* HfO₂ with the monoclinic P21/c structure, Sb acceptors on 18.8% of the cation sublattice, O-site vacancies (4.69%) providing charge compensation, fully relaxed, single Hf₂₆Sb₆O₆₁ SQS: r2SCAN+rVV10 mean Born effective charge of Sb 4.10 e, mean Born effective charge of Hf 5.24 e, mean Born effective charge of O -2.64 e
* L10 TiAl(111) under a thin melt-quenched TiN layer, layer of 43 atoms per nm², mean of 2 samples, 111 Å² surface cell: LAK + Boltzmann transport (remark: the same calculation in r2SCAN missed its lab check on pure metals; a learned potential made the layer; so thin a layer can crystallize, which makes the result depend on the cell; a lower electronic state was found but not used) diffuseness 1 - p of electron scattering (share of drift momentum lost, 0 if specular) 0.866, added resistivity times thickness per surface of a thick film (averaged over current directions) 15.77 μΩ cm nm, added resistivity times thickness per surface of a thick film (current along [1-10]) 12.48 μΩ cm nm, added resistivity times thickness per surface of a thick film (current along [11-2]) 19.06 μΩ cm nm
* a-SiO₂ with a surface OH coverage of 4.1 per nm², MoO2Cl2 adsorbed on a full inhibitor layer of aniline (bound by aniline + OH* → C6H6N* + H2O; 3.4 per nm²), less one molecule per cell,, 1.45 nm² surface unit cell: transition-state theory on optB88-vdW//r2SCAN+rVV10 (remark: not checked against measurements; one patch of a glass that a learned potential made; the slab has a lower form; with estimated vibrations) Arrhenius activation energy of molecular desorption (400 °C) 0.67 eV, log10 of the rate constant of molecular desorption in s⁻¹ (250 °C) 10.8, log10 of the rate constant of molecular desorption in s⁻¹ (400 °C) 12.3, log10 of the rate constant of molecular desorption in s⁻¹ (550 °C) 13.2
* rhombohedral LaAlO3 [R-3c], vacancy of La next to interstitial H, charge -2, atom: O with 2 Al at 1.87 Å and 3 La at 2.54 to 2.66 Å, 2.7 Å from the defect: HSE06 ΔSCF on r2SCAN geometries (remark: such values missed their lab check) core-level O 1s binding-energy shift (relative to the perfect crystal) -0.48 eV
* freestanding (001)-oriented ZrO₂ thin film 4 cation layers thick, cut from the ferroelectric orthorhombic Pca2_1 phase, polar axis ∥ c, adsorbate-free, P+ and P− faces refer to the as-cut slab: r2SCAN+rVV10 (remark: not checked against measurements; the film left that phase as it relaxed, and what it became depends on the search) mean cation Bader charge in cation layer 1 (counted from the polarization's positive face) 2.60 e, mean cation Bader charge in cation layer 2 (counted from the polarization's positive face) 2.66 e, mean cation Bader charge in cation layer 3 (counted from the polarization's positive face) 2.66 e, mean cation Bader charge in cation layer 4 (counted from the polarization's positive face) 2.60 e
* gas-phase dissociative ionization e⁻ + Hf(iPr)Cl3 → HfCl3 + iPr⁺ + 2 e⁻: r2SCAN-D4//ωB97X-D3(BJ) (remark: not checked against measurements) thermochemical threshold energy at 0 K 10.23 eV
* polar o-ZrO₂ with 3.12% of the cations replaced by Mg and 1.56% of the O sites left vacant as compensation, (001)-oriented film, ε = -2% (biaxial), one Zr₃₁MgO₆₃ special quasirandom structure, monodomain, x1 along the long cell axis, x3 along P referenced to fluorite: r2SCAN+rVV10 (remark: not checked against measurements; functionals disagree widely) piezoelectric constant d33,f of a clamped film (along its normal) -1.82 pm/V
* Pd₂Zn [Pnma], at the r2SCAN equilibrium geometry, lattice constants ordered b < a < c: HSE06 + Boltzmann transport with a constant relaxation time (remark: the same calculation in r2SCAN missed its lab check on Hall coefficients for a constant mean free path) ordinary weak-field Hall coefficient at 295 K (negative if electron-like) (field along a) -4.54 ×10⁻¹⁰ m³/C, ordinary weak-field Hall coefficient at 295 K (negative if electron-like) (field along b) -0.964 ×10⁻¹⁰ m³/C, ordinary weak-field Hall coefficient at 295 K (negative if electron-like) (field along c) 0.324 ×10⁻¹⁰ m³/C, ordinary weak-field Hall coefficient at 295 K (negative if electron-like) (averaged over directions) -1.73 ×10⁻¹⁰ m³/C